crystal & symmetry & case & theory & remark & calculated band gap [eV] \\
\hline
InB3NP3 & Pm & at 3 gigapascals & DFT-HSE06 & - & 0.00 \\
PtNi7Si8 & Cm & - & DFT-PBEsol & - & 0.00 \\
HfTaNb2Ni4Si8 & I4mm & spins ferromagnetic & DFT-HSE06 & - & 0.00 \\
PtTaNbTe6 & Cm & -1.5% (001) biaxial strain & DFT-HSE06 & - & 0.00 \\
YSc2InN4 & Pmmm & - & GW (G0W0 from PBE) & - & 1.65 \\
IrPtGe2Si2 & R-3m & - & r²SCAN-L & - & 0.00 \\
Mg2Ta2O7 & C2/m & - & DFT-HSE06 & - & 5.44 \\
C6H20Cl2N2O10 & C2/c & at 6 gigapascals & HSE06+D3(BJ) & - & 8.16 \\
K3InH2F4 & C2/m & - & DFT-PBEsol & - & 5.03 \\
CePt2Al3 & P6/mmm & - & DFT-r2SCAN & - & 0.00 \\
CsKLaBiS4 & P2/m & using the CsKLaBiSe4 cell parameters & DFT-HSE06 & - & 2.49 \\
RbKSnCl6 & I-4 & - & DFT (LDA) & - & 2.45 \\
ZnTiPt6 & P4/mmm & - & DFT-PBEsol & - & 0.00 \\
NbCoNiAl & F-43m & - & revTPSS & doubtful: the cell isn't fully relaxed & 0.00 \\
LuFeSi & Pnma & using the ScFeSi cell parameters & MS2 & - & 0.00 \\
Ca2CuGa3Al4 & P-4m2 & - & DFT-HSE06 & - & 0.00 \\
TiPt5P & P4/mmm & - & DFT-HSE06 & - & 0.00 \\
Te4As3PS2 & Cm & - & MN12-SX & - & 0.88 \\
TiCo7 & Fm-3m & -2.25% biaxial strain in the (001) plane & vdW-DF2 & - & 0.00 \\
Mg2Hg2SSe3 & R3m & -0.75% uniaxial strain along [1-100] & DFT-PBEsol & doubtful: the gap is so narrow that the bands may be crossed or inverted & 0.02 \\
HfTiNbGa & P4mm & using the HfTiNbSn cell parameters & DFT-HSE06 & - & 0.00 \\
Pd2Si5GeP4 & P1 & ε_[010] = -1.5%, uniaxial & WC & - & 0.00 \\
Li2Au2SeS & C2/m & +0.5% biaxial strain in the (010) plane & DFT-HSE06 & doubtful: two programs disagree under PBEsol & 1.90 \\
La3GeN2 & I4/mmm & - & DFT-HSE06 & - & 0.00 \\